DFT results

With OFR2, we obtain for MgCdZn2O4 (Pmm2) an electron band mass of 0.17 m0. With LDA, we obtain for ZnSiSe3 (R-3) (remark: doubtful: it relaxed to a cell whose proportions differ from the given one's by over 8%) an electron band mass of 0.07 m0.